First-principles data

GFN1-xTB (tight binding) run on ordered W0.5Mo0.5S0.5Se1.5 (space group P3m1) (remark: doubtful: it relaxed to a cell whose proportions differ from the given one's by over 8%) finished: volume = 18.7 Å³ per atom
GGA-PBEsol run on ZrNa2Cs2S3Se (space group P1) (remark: without LO-TO splitting) finished: highest zone-center phonon = 383 cm⁻¹
PET-OMAD-S (machine-learned potential) run on MgPb3Sn2Se6 (space group P3m1) finished: volume = 26.3 Å³ per atom
r2SCAN meta-GGA run on MgHfIr2 (space group Fm-3m) (remark: without LO-TO splitting) finished: highest zone-center phonon = 311 cm⁻¹
GGA-PBEsol run on SnNi6Sb (space group P-6m2) finished: formation energy = -0.20 eV per atom
HSE06 hybrid DFT run on MoW5 (space group P-3m1) finished: calculated band gap = 0.00 eV
SOGGA run on ordered SrMgAg2Al1.5In0.5 (space group Cm) finished: volume = 22.3 Å³ per atom
r2SCAN meta-GGA run on Ni2Co4ScLaC2 (space group I4/mmm) finished: volume = 11.9 Å³ per atom
vdW-DF3-opt1 run on BaSrI4 (space group R-3m) finished: highest zone-centre vibration of the computed cell = 99.11 cm⁻¹
MEAM (force field) run on Cu3Au-type Ni3Mn, +2% uniaxial strain along [110] (remark: without LO-TO splitting) finished: highest zone-center phonon = 318 cm⁻¹
GGA-PBEsol run on ordered Hf0.75Zr0.25GeSb (space group I4mm) finished: density of states within about 0.4 eV of the Fermi level = 0.340 states/eV per atom
GGA-PBEsol run on half-Heusler SnPtZr, +3% uniaxial strain along [001] finished: energy relative to the unstrained cell = 8.570 meV/atom, uniaxial stress, positive in tension = 4.424 GPa